rev-vdW-DF2 run on the reaction CCHC(O)CHCCHC* → CCHCCHCO* + CHC* on Ru(0001) (remark: this method missed its lab check) finished: activation barrier from the adsorbed reactant = 1.15 eV
r2SCAN+rVV10 run on clean W(110), Mo(CO)6 adsorbed on a full inhibitor layer of trichloro(propyl)silane (bound by Si(nPr)Cl3 → SiC3H7* + 3 Cl*; 1.3 per nm²), less one molecule per cell,, cell footprint 1.48 nm² (remark: not checked against measurements; the adsorbed molecule has taken so much charge that it has all but reacted) finished: molecular adsorption energy (negative if bound) = -5.52 eV
PBE0-D3(BJ) run on gaseous TiCp(OH)3 finished: dipole moment = 1.89 D, HOMO energy = -7.24 eV, calculated HOMO-LUMO gap = 6.22 eV, zero-point energy = 326.1 kJ/mol, standard entropy at 298 K = 422 J/(mol K), harmonic wavenumber of the strongest infrared band = 3966 cm-1
transition-state theory on rev-vdW-DF2//r2SCAN+rVV10 run on bare TiN(100) surface, reaction Mo(C6H6)2 → C12H11Mo* + H* (by C-H scission, on the surface's metal atoms) at a full inhibitor layer of aniline (bound by aniline → C6H6N* + ½ H2; 4.5 per nm²), less one molecule per cell,, at a gas pressure of 10 Pa, in a 1.78 nm² simulation cell (remark: not checked against measurements; a structure isn't fully relaxed; other bonds change too; with estimated vibrations) finished: log10 of the reaction probability per collision (250 °C) = -8.1